When TiTaRu2 (space group #225) is calculated with DFT (PBEsol) (remark: doubtful), the average DOS within approximately ±0.2 eV of the Fermi level is 0.801 states/eV per atom.

We ran DFT (PBEsol) on ordered Ge0.25Si0.75O2 (space group #5) and found that its hole effective mass m_h* harmonically averaged over directions is 2.300 mₑ.

We ran rSCAN on ZrSn2 (space group Fddd) and found that its theoretical band-gap energy is 0.00 eV.

We ran r2SCAN+D3(BJ) on In2SeS (space group R3m) and found that its theoretical band-gap energy is 1.05 eV.

When PbZrO3 (space group Amm2) (-1.6% biaxial strain in the (010) plane) is calculated with DFT-LDA, the theoretical band-gap energy is 2.46 eV.

When cubic KTaO3 (-1.5% uniaxial strain along [111]) is calculated with DFT (PBE) (remark: doubtful: the result may have an error that comes from the set-up or the analysis), the electron effective mass m* is 0.41 mₑ. In the lab, unstrained KTaO3 (perovskite, Pm-3m) shows an electron mass of 0.8 m_e (density-of-states, Seebeck coefficient).

We ran DFT (PBEsol) on NiCu2 (space group #225) and found that its minimum optical phonon frequency ω_min at the Γ point (imaginary modes negative) is 190.6 cm^-1.

We ran DFT (PBE) on Nb2WGe6 (space group #21) and found that its enthalpy of formation is -0.19 eV per atom.

When Mn3SnP (space group #166) is calculated with RPBE, the magnetic moment per atom is 0.00 μB per atom.

When HfNbN2 (space group #187) (at 15 GPa) is calculated with DFT (PBEsol) (remark: without LO-TO splitting), the ω_max(Γ) is 701 cm^-1.

When a 2D slab of ordered MoS1.5Se0.5 is calculated with DFT (PBEsol), the hole effective mass m_h* harmonically averaged over directions is 0.598 mₑ.

When Ba2LaRuO6 (space group #148) (at 10 GPa) is calculated with PBE0@PBE, the theoretical band-gap energy is 2.84 eV.